First-principles data

r2SCAN predicts that rock-salt NbC has a formation energy per atom of -0.70 eV/atom. When it is measured, the formation enthalpy is -33.6 kcal/mol (cubic).
AM05 predicts that AuNi₃ in P6₃/mmc has a formation energy per atom of 0.09 eV/atom.